Calculated properties

Compound & Case & Theory & Remark & Bader charge of Ir (ground state) [e] & Bader charge of Ir (with the core hole, counting its charge) [e] \\
\hline
clean Ir(111) surface & surface Ir atom (bonded to 9 Ir, and to Mo of the adsorbate; level with the adsorbate-free surface's top heavy atom) beside intact adsorbed MoCl5, surface coverage 0.98 nm⁻² & r2SCAN on r2SCAN+rVV10 geometries & may be in another magnetic state & -0.16 & -0.32 \\